First-principles data

1. Ba<sub>4</sub>SrTe<sub>5</sub> [I4/mmm]: DFT (PBEsol) lowest optical-branch frequency at the BZ center (negative for an imaginary mode) 25.21 cm-1, ⟨ε<sub>∞</sub>⟩ 6.256, long-wavelength index of refraction (isotropic average) 2.501
2. Na<sub>2</sub>AgAsSe<sub>4</sub> [I-4]: DFT (PBEsol) (remark: doubtful) CBM effective mass 0.24 m0
3. TaNb<sub>6</sub>Zn [Pm-3]: BEEF-vdW volume 18.0 Å³ per atom
4. VFeCoSn [F-43m]: AM05 lowest optical-branch frequency at the BZ center (negative for an imaginary mode) 165.1 cm-1
5. TiNb2Ni2Ru [I4/mmm]: hybrid DFT (HSE06) density of states within about 0.4 eV of the Fermi energy 0.570 states/eV per atom, highest zone-center phonon frequency of the computed cell 352.4 cm-1
6. tetragonal silicon(IV) sulfide [I-42d]: DFT (PBEsol) G<sub>Hill</sub> 19.41 GPa, VRH Young's modulus 46.99 GPa, stiffness matrix element C11 54.58 GPa, stiffness matrix element C12 -3.38 GPa, stiffness matrix element C13 26.60 GPa, stiffness matrix element C33 48.32 GPa
7. Sn<sub>3</sub>S [R-3c]: DFT (PBEsol) lowest optical-branch frequency at the BZ center (negative for an imaginary mode) -89.90 cm-1
8. Ti<sub>6</sub>Ga<sub>2</sub>C [Fm-3m]: BLYP magnetic moment 0.00 μ_B/atom
9. Na<sub>2</sub>Hg<sub>2</sub>TeSe [C2/m]: r2SCAN+rVV10 CBM effective mass 0.32 m0
10. AsSe<sub>3</sub>S<sub>2</sub>F [P1]: DFT-LDA CBM effective mass 0.60 m0
11. Li<sub>3</sub>AsSe<sub>3</sub>S [Cm], keeping the Li<sub>3</sub>SbSe<sub>3</sub>S lattice: GW (G₀W₀@HSE06) computed energy gap 3.46 eV
12. CdHgZn<sub>2</sub>Te<sub>4</sub> [P-42m]: DFT (r2SCAN) (remark: doubtful) average lattice thermal conductivity at 300 K 2.257 W m⁻¹ K⁻¹, in-plane (⊥ c) lattice thermal conductivity at 300 K 2.378 W m⁻¹ K⁻¹, lattice thermal conductivity in the c direction at 300 K 2.015 W m⁻¹ K⁻¹, direction-averaged lattice contribution to the thermal conductivity at 300 K with every element isotopically pure 2.285 W m⁻¹ K⁻¹
13. 4H(a)-tantalum(IV) selenide, ε<sub>biax</sub> = -3% in the (0001) plane: DFT-LDA density of states within about 0.4 eV of the Fermi energy 0.663 states/eV per atom
14. Nb4V3WAl4 [P2/m]: MACE-MPA-0 (machine-learned potential) E<sub>f</sub> -0.19 eV atom⁻¹
15. BiPO<sub>2</sub>F<sub>6</sub> [P-1], keeping the SbPO<sub>2</sub>F<sub>6</sub> lattice: rVV10 lowest optical-branch frequency at the BZ center (negative for an imaginary mode) 30.05 cm-1
16. ZrTaAlC [P6<sub>3</sub>mc]: HISS+SOC volume 15.4 Å³ per atom